Simulation summary

With HSE, we obtain for NiZr2N2 (I4/mmm) a calculated band gap of 0.00 eV. With r²SCAN, we obtain for Hf3Ni2Rh2As4 (Pm) a mean Bader charge (Hf) of 1.71 e, a mean Bader charge (Ni) of -0.23 e, a mean Bader charge (Rh) of -0.69 e and a mean Bader charge (As) of -0.82 e.